Computed values

- surface reaction Mo(NH)F2(ads) → Mo(HF)NF(ads) on Mo/N-terminated β-Mo2N(001): RPBE//rev-vdW-DF2 (remark: this method puts whole depositions too far uphill) reaction energy for separately adsorbed reactants and products 1.85 eV
- dissociation of adsorbed CH3CNHCH3 into adsorbed CH3CNHCH2 and H on Ir(111): RPBE//rev-vdW-DF2 (remark: not checked against measurements) reaction energy for separately adsorbed reactants and products -0.17 eV
- step AlF(ad) + H(ad) → HF(ad) + Al(ad) on the Mo (110) facet: r2SCAN+rVV10//rev-vdW-DF2 (remark: this method puts whole depositions too far uphill) reaction energy for separately adsorbed reactants and products 2.50 eV
- bare TiN(100), reaction [C6H13S]* + MoO2Cl2 → Cl* + [C6H13S]MoO2Cl at a full inhibitor layer of hexanethiol (bound by HexSH → C6H13S* + ½ H2; 5.6 per nm²), less one molecule per cell,, 1.78 nm² cell: r2SCAN+rVV10 (remark: not checked against measurements; its electronic state is in doubt) energy change of reaction from isolated reactants to adsorbed products -1.16 eV
- methylated amorphous SiO2 with 2.8 Si-CH3/nm² and 1.4 OH/nm² (model of SiOCH), reaction CF3COOH → C2HO2F3(CH3)* (in which the surface's Si-C bond parts, with what it took from the surface in brackets), slab cell with a surface area of 1.45 nm²: optB88-vdW//r2SCAN+rVV10 (remark: not checked against measurements; one patch of a glass that a learned potential made; the slab may have a lower form) energy change of reaction from isolated reactants to adsorbed products -1.59 eV
- dissociation of adsorbed CH2N into adsorbed CH2 and N on Ru(0001): optB88-vdW//rev-vdW-DF2 (remark: not checked against measurements) reaction energy for separately adsorbed reactants and products -0.31 eV
- amorphous Si3N4 with 4.3 NH2 and 4.3 NH per nm², carrying the product of N-H* + RuCp2 → N-Ru(C5H5)* + CpH, reaction Ru(C5H5)* + H2 → RuH* + CpH, slab cell with a surface area of 1.16 nm²: optB88-vdW//r2SCAN+rVV10 (remark: not checked against measurements; its edge-sharing tetrahedra may be unusually reactive; one patch of a glass that a learned potential made; the reference surface relaxed to a lower form; the slab has a lower form; the surface rearranged as it relaxed) ΔE, separated reactants → separated products 2.95 eV
- reaction NbCp(CO)4* → NbCp(CO)3* + CO* on Si-terminated NbSi2(10-12): r2SCAN+rVV10//rev-vdW-DF2 (remark: this method puts whole depositions too far uphill; the surface itself rearranges) reaction energy for separately adsorbed reactants and products -1.46 eV
- amorphous Al2O3 surface with an OH density of 7.2 nm⁻², reaction phenol → OPh* + H* (by O-H scission), slab cell with a surface area of 1.11 nm²: optB88-vdW//r2SCAN+rVV10 (remark: not checked against measurements; one patch of a glass that a learned potential made; the slab has a lower form) energy change of reaction from isolated reactants to adsorbed products -1.27 eV
- (2×1) Si(100) with H on every dimer atom, one each, etch step (*Si)SiF3 + HCl(g) → *SiH + SiClF3(g) (HCl breaking the last Si-Si back bond; once the site has reacted with 2 HF), A = 1.18 nm² per surface cell: r2SCAN+rVV10 (remark: not checked against measurements; other bonds change too; the product probably lies well above its usual form) E_rxn, isolated reactants to isolated products -0.01 eV
- amorphous HfO2 surface with an OH density of 6.7 nm⁻², reaction Ru(tmm)(CO)3 → Ru(tmm)(CO)2* + CO (Ru(tmm)(CO)3 = tricarbonyl(trimethylenemethane)ruthenium) at a full inhibitor layer of (dimethylamino)trimethylsilane (bound by SiMe3(NMe2) + H* → SiC3H9* + C2H7N; 2.5 per nm²), less one molecule per cell,, slab cell with a surface area of 1.19 nm²: r2SCAN+rVV10 (remark: not checked against measurements; one patch of a glass that a learned potential made) energy change of reaction from isolated reactants to adsorbed products 0.53 eV, ΔE, separated reactants → separated products 0.79 eV
- hydrogen-terminated Si(001)-2×1 surface, reaction H* + H* → H2(g) (recombinative desorption) at neighbouring atoms of two dimers in one row (Ge-H and Ge-H), lateral cell area of 2.36 nm²: rev-vdW-DF2//r2SCAN+rVV10 (remark: not checked against measurements) reaction energy including product desorption 1.54 eV, energy of reaction to the adsorbed products (desorption not included) 1.46 eV, E_des of the gaseous product 0.08 eV
- SiBCN (amorphous, 8 at% H, model formula Si28B24N54C8H10), reaction Si-N + H2O → Si-OH + H-N of one molecule with one Si-N bond, lowest located in a site search for this bond type: PBE0-D3(BJ) on r2SCAN+rVV10 geometries (remark: the same calculation in r2SCAN+rVV10 missed its lab check on reaction energies; the glass is a bond-switching model; this glass's gap and easiest reactions may be those of defects) energy change on reaction, starting from the free gas and the gas-free glass (negative when favoured) -3.14 eV
- a-Si:H with 10 at.% H (H12Si108 model), reaction Si-Si + NH3 → Si-NH2 + H-Si of one molecule with one Si-Si bond, at one 2.45 Å bond picked for a low product, with the attacked Si bonded to 1 H and 3 Si, and the leaving Si to 4 Si at angles of 109°, 119° and 122° to the bond: r2SCAN on r2SCAN+rVV10 geometries (remark: the same calculation in r2SCAN+rVV10 missed its lab check on reaction energies; a learned potential made the glass; some cells of the glass have a lower form; the energy may include a settling of the glass) energy change on reaction, starting from the free gas and the gas-free glass (negative when favoured) -1.45 eV
- the reaction SiI3* → SiI2* + I* on Si-terminated Mo3Si(110): RPBE//rev-vdW-DF2 (remark: not checked against measurements) reaction energy for separately adsorbed reactants and products 0.05 eV
- the reaction SiH4* → SiH3* + H* on Si-terminated C54-TiSi2(111) precovered with 17.6 Ti per nm², 1.36 nm² cell: RPBE//rev-vdW-DF2 (remark: not checked against measurements; an adsorbed state may be short-lived; it may split as it lands; the program warned about an electronic state) reaction energy for separately adsorbed reactants and products -2.22 eV